Calculated properties

Q: What does LAK on r2SCAN geometries give for an In atom (bonded to 5 O; 3.81 Å from the defect) at an O vacancy (charge 0; the missing O was bonded to 3 In and 1 Ga; nearest metals Ga at 1.8 Å, In at 2.0 Å, In at 2.4 Å, In at 2.5 Å and Ga at 3.5 Å) in amorphous In-Ga-Zn-O (In:Ga:Zn = 2:1:2) (remark: such values missed their lab check, which had only other elements; a learned potential made the glass)?
A: The ¹¹⁵In C_Q is 224 MHz.

Task: estimate the HISS result for a C dangling bond (backed by three Si) with added F near the interface of SiO2 on the polar faces of 4H-SiC (0.9 Å into the 4H-SiC from interface 2, the C face, (000-1), of 4H-SiC against SiO2) (remark: one site in one model; the site was built around H, so may be tight; a lower structure may be missing; not checked against measurements).
Answer: passivation energy E_pass vs. F2 molecules at EF = Ev + Eg/2 of 4H-SiC (exothermic if negative) -2.91 eV and passivation reaction energy (negative if exothermic) from HF, releasing 1/2 H2 (Fermi level at mid-gap of 4H-SiC) 0.13 eV

Q: What does RPBE//r2SCAN+rVV10 give for a full inhibitor layer of 2,2,6,6-tetramethyl-3,5-heptanedione (enol) (bound by Hthd → C11H19O2* + ½ H2) on clean Mo(110) (lateral cell area 1.54 nm², 1.3 molecules per square nanometre) (remark: r2SCAN+rVV10 missed its lab check on layers' densities and losses)?
A: The mean reaction energy, ΔE_rxn, per molecule is -0.54 eV and the reaction energy of putting back the most weakly held molecule is -0.38 eV.

Task: estimate the PBEsol ΔSCF on r2SCAN+rVV10 geometries result for an N atom (bonded to 2 C and Hf) of intact adsorbed HfCp(NMe2)3 on clean Si(100)-p(2×2) surface with asymmetric dimers (surface concentration Γ = 0.85 nm⁻²) (remark: not checked against measurements; partly dissociated, with a bond stretched by over 18%).
Answer: ΔEB(N 1s) relative to N bound to one Hf and 2 C in gaseous (C5H5)Hf[N(CH3)2]3 0.27 eV

Task: estimate the r2SCAN+rVV10 result for PhSH adsorbed on bare α-MoO3(010) (intact molecule, surface coverage 0.77 nm^-2) (remark: the gap nearly closes, so it's sensitive to the cell and method).
Answer: Bader charge on the adsorbate (net, positive for electron loss) 0.24 e and vacuum level shift upon adsorption -0.58 eV

Q: What does transition-state theory on r2SCAN+rVV10 give for the reaction Si (adatom) + In (top layer) → Si (top layer) + In (adatom) (an adatom's exchange into the top layer) on clean (110) surface of InP (slab model with a 1.47 nm² lateral cell) (remark: not checked against measurements)?
A: The common logarithm of the reaction rate constant over the barrier (s⁻¹) at T = 400 °C is 8.9, the common logarithm of the reaction rate constant over the barrier (s⁻¹) at T = 550 °C is 9.6 and the common logarithm of the reaction rate constant over the barrier (s⁻¹) at T = 700 °C is 10.1.

Task: estimate the r2SCAN on r2SCAN+rVV10 geometries result for a vacancy of O at the 180° domain wall on (11-20) in R3c LiNbO3 (Y-type wall, q = +2, defect at (0.625, 0.875, 0.25) in the rhombohedral cell of the paraelectric parent, 82 Å² of wall per defect) (remark: not checked against measurements; uncorrected for its images' field, which can attract the wall).
Answer: activation energy for the domain wall to step through the defect (easier direction) 0.157 eV, activation energy for the domain wall to step through the defect (harder direction) 0.302 eV, Ea for domain-wall motion past the defect (overall, easy direction) 0.403 eV and maximum cumulative energy rise as the domain wall passes the defect, harder direction 0.427 eV

Task: estimate the r2SCAN+rVV10 result for the reaction TiCl4 → TiCl3* + Cl* at a full inhibitor layer of bis(dimethylamino)dimethylsilane (bound by SiMe2(NMe2)2 → SiC6H17N2* + ½ H2; 1.9 per nm²) on clean Ru(0001) (1.57 nm² of surface per supercell) (remark: not checked against measurements; the inhibitors move aside, over an unknown barrier).
Answer: ΔE_rxn (separated reactants → adsorbed products) -2.01 eV